{"compound": "Sr2ZnPBi", "space_group": "P2_1/m", "system": "(010) surface, 6.7 Å film", "method": "r2SCAN+SOC", "remark": "doubtful: it includes the strain energy of another functional's geometry", "surface formation energy [J m-2]": 0.77}
{"compound": "YScInAl", "space_group": "P4mm", "system": "substitutional Hg on the In site, 1 in 8", "method": "HSE", "density of states within about 0.4 eV of the Fermi energy [states/eV per atom]": 0.445}
{"compound": "Y4RuCu3", "space_group": "P4/mmm", "system": "(110) surface, 9.6 Å film", "method": "BEEF-vdW", "work function φ [eV]": 3.52}
{"compound": "Ba2ZrPdO6", "space_group": "Fm-3m", "system": "neutral vacancy on the Zr sublattice, 40-atom cell", "method": "GGA-PBEsol", "computed largest gap near EF [eV]": 0.507, "computed gap between the highest occupied and lowest unoccupied levels [eV]": 0.000}
{"compound": "YPdGa2", "space_group": "Cmcm", "system": "Ge substituting for Ga, 1 in 16", "method": "r²SCAN", "substitutional energy [eV]": 0.00}
{"compound": "Hf3V3Nb2Co4", "space_group": "I4/mmm", "method": "HSE", "remark": "doubtful: it includes the strain energy of another functional's geometry", "ΔEf [eV atom⁻¹]": -0.12}
{"compound": "H4CoO2Br2", "space_group": "C2/m", "system": "neutral O interstitial, 27-atom cell, from the pure elements", "method": "GGA-PBEsol", "ΔEf [eV]": 0.48}
{"compound": "GdTi7C8", "space_group": "P4/mmm", "system": "far pair", "method": "GGA-PBEsol", "density of states within about 0.4 eV of the Fermi energy [states/eV per atom]": 0.214, "electron spin polarization in an energy window around EF [%]": 0.74, "net magnetic moment of the simulation cell (spin only) [μ_B]": 13.56, "max. atomic spin moment ms [μ_B]": 6.678, "pair interaction energy (negative = attractive) [eV]": 0.007}
{"compound": "Ti2Co2Ni2GaAl", "space_group": "P-4m2", "system": "neutral Co-on-Ti antisite (site 2 of 2), 32-atom cell, from the pure elements", "method": "r²SCAN", "ΔEf [eV]": 2.17}
{"compound": "ScSe", "space_group": "P63/mmc", "method": "SCAN", "density of states within about 0.4 eV of the Fermi energy [states/eV per atom]": 0.488}
{"compound": "LaTl5S4", "space_group": "C2/m", "method": "GGA-PBEsol", "ΔEf [eV atom⁻¹]": -0.78}
{"compound": "Sc4InGeC2", "space_group": "P-6m2", "system": "neutral Ge interstitial, 32-atom cell", "method": "GGA-PBEsol", "density of states within about 0.4 eV of the Fermi energy [states/eV per atom]": 0.352}